Mg on Hf's site next to W on Hf's site in HfZrO4 (Pc) (polar orthorhombic phase, Hf and Zr in alternate (001) planes, charge 0, atom: O with 1 W at 1.79 Å, 1 Zr at 2.33 Å and 1 Mg at 2.44 Å, 1.8 Å from the defect) was studied in r²SCAN ΔSCF (remark: such values missed their lab check), where its core-level O 1s binding-energy shift (relative to the same site in the perfect crystal) equals 0.96 eV, its core-level O 1s binding-energy shift (relative to the mean over O's sites in the perfect crystal) equals 0.74 eV, its initial-state part of the O 1s shift (relative to the same site in the perfect crystal) equals 1.41 eV and its final-state (screening) part of the O 1s shift (relative to the same site in the perfect crystal) equals -0.45 eV.
The reaction SnCl4(g) → SnCl3* + Cl* (dissociative adsorption) at the two atoms of one dimer (bare Ge and bare Ge) on otherwise Cl-covered Ge(001)-2×1 (2.56 nm² cell) was studied in r²SCAN+rVV10, where its length of the new Sn-Ge bond in the product equals 2.66 Å and its length of the new Cl-Ge bond in the product equals 2.16 Å.
Within rev-vdW-DF2, atomic nitrogen occupying a subsurface interstice of silicon/titanium-terminated TiSi(210) (axes b < c < a, the most weakly bound atom of an adsorbed layer of 5.1 N atoms/nm² (5 per cell), with the others left on the surface, most stable site up to 2.15 Å deep) is found to have a vibrational frequency of N in the fixed host (lowest of three modes) of 395 cm⁻¹, a vibrational frequency of N in the fixed host (middle of three modes) of 451 cm⁻¹ and a vibrational frequency of N in the fixed host (highest of three modes) of 611 cm⁻¹.
the reaction of Sn(CH3)4 with HCl to form Sn(CH3)3Cl and CH4 in the gas phase was studied in ωB97X-D3(BJ), where its Sn-C distance (reacting bond in the first reactant) equals 2.14 Å, its Sn-C Mayer bond order (reacting bond in the first reactant) equals 1.02, its Hirshfeld charge on the Sn in the first reactant equals 0.52 e, its H-Cl distance (reacting bond in the second reactant) equals 1.28 Å and its H-Cl Mayer bond order (reacting bond in the second reactant) equals 0.99.
The point defect Si(Sn) in Zn2SnO4 (#91) was studied in DFT-HSE06 (remark: this charge state isn't settled), where its distance from the Si atom to its nearest neighbour, O (charge +2) equals 1.73 Å, its displacement of the Si atom from the lattice site (charge +2) equals 0.29 Å, its distance from the Si atom to its nearest neighbour, O (charge 0) equals 1.79 Å and its displacement of the Si atom from the lattice site (charge 0) equals 0.03 Å.
Within HSE06 on r²SCAN geometries, an O atom (neighbours Ga at 1.81 Å (which has 4 O), Zn at 1.93 Å (3 O), Zn at 1.96 Å (4 O); 2.93 Å from the defect) at an O vacancy (charge +1; the missing O was bonded to 1 Ga and 3 Zn; nearest metals Ga at 1.7 Å, Zn at 2.0 Å, Zn at 2.6 Å, Zn at 2.8 Å and Ga at 3.2 Å) in amorphous Ga-Zn oxide (Ga:Zn = 1:5) (remark: not checked against measurements; a learned potential made the glass; this form is never the stable one in HSE06) is found to have an isotropic ¹⁷O hyperfine coupling of -21.9 MHz, a principal ¹⁷O hyperfine value (smallest in size) of -14.2 MHz, a principal ¹⁷O hyperfine value (middle in size) of -14.3 MHz and a principal ¹⁷O hyperfine value (largest in size) of -37.1 MHz.
The v(Ga)–H(i) complex in GaAs (total spin moment of 2 μB in the 0 charge state and 1 μB in the -1 charge state) was studied in DFT-HSE06 (remark: the spin is unsure; from an extrapolated curve; such barriers missed their lab check, and real ones can be far lower), where its classical capture barrier from the configuration-coordinate curves (electron capture at charge 0) equals 2.45 eV, its Marcus capture barrier (electron capture at charge 0) equals 1.72 eV, its classical capture barrier from the configuration-coordinate curves (hole capture at charge -1) equals 0.00 eV and its Marcus capture barrier (hole capture at charge -1) equals 0.00 eV.
Within harmonic transition-state theory on rev-vdW-DF2, the reaction Al(CH3)3* → Al(CH3)2* + CH3* on Al-terminated Al3Ti(110) precovered with 17.9 Ti per nm² (1.4 nm² cell) (remark: this method missed its lab check on clean surfaces' barriers; the surface itself rearranges; the program warned about an electronic state; no saddle was found on the path) is found to have a log10 of the reaction probability per collision from the gas (300 °C) of 0.0.